At the rev-vdW-DF2 level, the reaction Ru(chd)* → Ru* + chd* on Ru(0001) precovered with 1.9 C6H6 per nm² (1.59 nm² cell, chd: 1,3-cyclohexadiene) (remark: the saddle is mainly another motion than the bond's breaking) shows a breaking Ru-C bond distance at the TS of 3.49 Å, an imaginary frequency of the transition state (magnitude, rigid slab) of 163 cm^-1, a net adsorbate charge at the transition state from Bader analysis of -0.29 e and a ZPE(TS) − ZPE(reactant state) of -0.08 eV.